| crystal | space group | case | theory | result | experimental value |
|---|---|---|---|---|---|
| alpha-Ge₃N₄ | - | under biaxial strain of +1% in the (0001) plane | r2SCAN | unit cell dimension a 8.303 angstrom; c 5.910 angstrom; mass per unit volume 5.156 g/cc; average nearest-neighbor distance ⟨d_NN⟩ 1.840 angstrom; shortest center-to-vertex distance in the Ge coordination polyhedron 1.831 angstrom; d_max from Ge to its first coordination shell 1.856 angstrom | unstrained Ge3N4 (α, P31c): a = 8.196, c = 5.93 Å, density = 5.25 g/cm³ |
| Zn₅S₄Te | R3m | - | PET-OMAD-S+D3(BJ) (machine-learned potential) | lowest zone-center optical phonon frequency (negative if imaginary) 31.75 1/cm | - |